orthorhombic SnO (Pmn21, No. 31), -0.5% isotropic strain within the (010) plane / PBE+D3(BJ) / a-axis length 3.334 Å / b-axis lattice constant 5.735 Å / unit-cell parameter c 3.848 Å / crystallographic density Dx 6.081 g/cm3 / average nearest-neighbor distance 2.155 Å / shortest O–X distance (X in the first shell) 2.155 Å [measured: unstrained SnO (P4/nmm): density = 6.45 g/cm³ (given as specific gravity)]
tetragonal LaCeNiO4 (I4mm, No. 107), +1.5% isotropic strain within the (001) plane / PBE (remark: doubtful) / a-axis length 3.803 Å / unit-cell parameter c 12.93 Å / crystallographic density Dx 7.132 g/cm3 / average nearest-neighbor distance 2.088 Å / shortest O–X distance (X in the first shell) 1.902 Å / maximum distance from O to its first-shell neighbors 2.334 Å